When tetragonal NaLi₂TlTe₃ in P4/mmm is calculated with MACE-MPA-0 (machine-learned potential) (remark: doubtful: the cell and its end members may not have kept one structure), the ΔE_mix vs. Pm3̄m Li₃TlTe₃ and Pm3̄m Na₃TlTe₃ is 4.767 meV per atom.